Calculated properties

We ran DFT-r2SCAN on a Li6UO6(10-11) slab [R-3m, rhombohedral] (10.3 Å thick layer) and found that its electron affinity is 2.56 eV.
We ran TM on a (11-20) film of SrCuAs (about 8 Å thick (on the ordered crystal's own axes)) and found that its electron affinity is 3.05 eV.
We ran DFT-HSE06 on a film with its surfaces parallel to the (11-20) planes of CaZrP2 (~9 Å thick, indexed on the ordered crystal's axes, outermost Ca replaced by Mg) and found that its electron affinity is 4.39 eV.
When an antiferroelectric KCN(0 0 1) slab (5.3 Å thick layer) is calculated with DFT-r2SCAN, the electron affinity is 0.66 eV.
We ran DFT-PBEsol on the (101) surface of AcZnAsO [P4/nmm] (3.8 Å film) and found that its electron affinity is 2.31 eV.
When the (100) surface of K2MgH4 [I4/mmm] (10.0 Å film) is calculated with PBEsol+D3(BJ), the electron affinity is 0.92 eV.
We ran DFT (LDA) on an InGaAsSb(0 1 0) slab [Cm, monoclinic] (10.8 Å thick layer) and found that its electron affinity is 4.23 eV.
We ran PBEsol+U on a CaCu2O3(1 0 0) slab [Pmmn, orthorhombic] (8.1 Å thick layer) and found that its electron affinity is 3.98 eV.
When a SrSnF6(0 0 1) slab [Fm-3m, cubic] (17.5 Å thick layer) is calculated with SCAN+rVV10, the electron affinity is 3.63 eV.
We ran DFT-PBEsol on a Cs2LuAgF6(1 1 0) slab [Fm-3m, cubic] (6.4 Å thick layer) and found that its electron affinity is 3.18 eV.
We ran DFT-HSE06 on a K2NiF4-type Ca2SiO4(0 0 1) slab (11.6 Å thick layer) and found that its electron affinity is 0.70 eV.
We ran HISS on the (001) surface of Ag2Se [Pnma] (13.8 Å film) and found that its electron affinity is 5.30 eV.